DFT results

N_ad on the (111) face of Mo, 1.9 N atoms/nm², most stable site by rev-vdW-DF2 -> maximum atomic displacement d_max in the host 0.23 Å, host-lattice strain energy 0.45 eV
the transition state for diffusion of H into the Co/Si-terminated CoSi(100) surface, the most weakly bound atom of an adsorbed layer of 10.3 H atoms/nm² (8 per cell), with the others left on the surface, between its most stable site up to 2.15 Å deep and that 2.15 to 4.3 Å deep by rev-vdW-DF2 -> maximal host-lattice displacement u_max produced jointly by all H atoms in the cell 0.38 Å, elastic energy stored in the cell's host lattice by all its hydrogen atoms 0.86 eV
O/CoAl(110) (Al–Co-terminated surface), the most weakly bound atom of an adsorbed layer of 10.3 O atoms/nm² (7 per cell), with the others left on the surface, most stable site by rev-vdW-DF2 (remark: magnetic, but relaxed without spin) -> maximal host-lattice displacement u_max produced jointly by all O atoms in the cell 0.88 Å, elastic energy stored in the cell's host lattice by all its oxygen atoms 2.89 eV
atomic P on the Ni-terminated δ-Ni2Si(100) surface, axes b < a < c, 1.9 P atoms/nm², most stable site by rev-vdW-DF2 -> maximum atomic displacement d_max in the host 0.80 Å, host-lattice strain energy 0.86 eV
atomic C on the stepped Ir(211) surface, 1.4 C atoms/nm², most stable site by rev-vdW-DF2 -> maximum atomic displacement d_max in the host 0.18 Å, host-lattice strain energy 0.43 eV
atomic H on the Cu(111) surface, 2.0 H atoms/nm², most stable site by rev-vdW-DF2 -> maximum atomic displacement d_max in the host 0.05 Å, host-lattice strain energy 0.02 eV
C/Al3Sc(111) (Al–Sc-terminated surface), 1.1 C atoms/nm², most stable site by rev-vdW-DF2 -> maximum atomic displacement d_max in the host 0.30 Å, host-lattice strain energy 0.34 eV
atomic oxygen incorporated interstitially just below the Si-terminated (111) facet of NiSi2, the most weakly bound atom of an adsorbed layer of 5.9 O atoms/nm² (3 per cell), with the others left on the surface, most stable site up to 2.58 Å deep by rev-vdW-DF2 (remark: the layer reconstructs the surface, and other reconstructions may be lower; a whole plane shifted sideways, so it may depend on the slab's size) -> maximal host-lattice displacement u_max produced jointly by all O atoms in the cell 1.18 Å, elastic energy stored in the cell's host lattice by all its oxygen atoms 2.93 eV
P/IrAl(110) (Al–Ir-terminated surface), 2.0 P atoms/nm², most stable site by rev-vdW-DF2 -> maximum atomic displacement d_max in the host 0.12 Å, host-lattice strain energy 0.29 eV
TS geometry for migration of atomic oxygen into Ru(0001), 1.7 O atoms/nm², between its most stable site on the surface and that up to 2.15 Å deep by rev-vdW-DF2 -> maximum atomic displacement d_max in the host 1.07 Å, host-lattice strain energy 2.59 eV
interstitial fluorine just below the Al/Ni-terminated (110) surface of NiAl, 1.4 F atoms/nm², most stable site 2.15 to 4.3 Å deep by rev-vdW-DF2 -> maximum atomic displacement d_max in the host 0.54 Å, host-lattice strain energy 1.77 eV
TS geometry for migration of atomic boron into Pt(111), 2.1 B atoms/nm², between its most stable site up to 2.15 Å deep and that 2.15 to 4.3 Å deep by rev-vdW-DF2 -> maximum atomic displacement d_max in the host 0.32 Å, host-lattice strain energy 1.31 eV
H/NiSi(111) (Ni–Si-terminated surface), axes b < a < c, the most weakly bound atom of an adsorbed layer of 10.4 H atoms/nm² (8 per cell), with the others left on the surface, most stable site by rev-vdW-DF2 (remark: metastable, as a structure with two adatoms bonded lies lower) -> maximal host-lattice displacement u_max produced jointly by all H atoms in the cell 0.43 Å, elastic energy stored in the cell's host lattice by all its hydrogen atoms 0.79 eV
interstitial N in the W(110) subsurface, 1.8 N atoms/nm², most stable site 2.15 to 4.3 Å deep by rev-vdW-DF2 -> maximum atomic displacement d_max in the host 0.48 Å, host-lattice strain energy 1.73 eV
atomic oxygen incorporated interstitially just below the Al-terminated (001) facet of θ-CuAl2, 1.4 O atoms/nm², most stable site up to 2.15 Å deep by rev-vdW-DF2 -> maximum atomic displacement d_max in the host 0.27 Å, host-lattice strain energy 0.36 eV
subsurface interstitial O under the Si-terminated tetragonal MoSi2(112) surface, the most weakly bound atom of an adsorbed layer of 4.8 O atoms/nm² (4 per cell), with the others left on the surface, most stable site up to 2.15 Å deep by rev-vdW-DF2 -> maximal host-lattice displacement u_max produced jointly by all O atoms in the cell 1.20 Å, elastic energy stored in the cell's host lattice by all its oxygen atoms 2.68 eV